In3Al6BC2 (space group C2/m, no. 12) by r²SCAN (remark: doubtful: the cell and its end members may not have kept one structure) -> mixing energy relative to InAl2C and InAl2B in the R-3m structure -0.544 meV atom⁻¹
In3Al6B2C (space group C2/m, no. 12) by r²SCAN (remark: doubtful: the cell and its end members may not have kept one structure) -> mixing energy relative to InAl2C and InAl2B in the R-3m structure 13.39 meV atom⁻¹